Compound & Space group & System & Theory & Remark & Formation energy E$_f$ [eV] \\
\hline
YbRh$_2$Si$_2$ & I4/mmm, no. 139 & neutral $\mathrm{Si_{Rh}}$ center, 25-atom host supercell, chemical potentials taken from the elemental phases & HSE06 hybrid DFT & doubtful: it includes the strain energy of another functional's geometry & 3.19 \\